Q: What does TASK give for Cu5Ni (100) (C2/m) (15.0 Å thin film)?
A: The DOS near E_F (about ±0.2 eV) is 0.405 states/eV per atom.

Task: estimate the MACE-MPA-0 (machine-learned potential) result for Te substituting for Se in LiAgGa2Se4 (I-4) (1 in 20).
Answer: substitution energy 0.5 eV

Q: What does LDA give for Ca2NBr (11-20) (R-3m) (7.3 Å thin film)?
A: The ionization potential (IP) is 3.4 eV.

Q: What does PET-OMAD-S (machine-learned potential) give for the (100) surface of Y2ScAu (Imm2) (5.4 Å film)?
A: The surface energy σ is 1.2 J/m^2.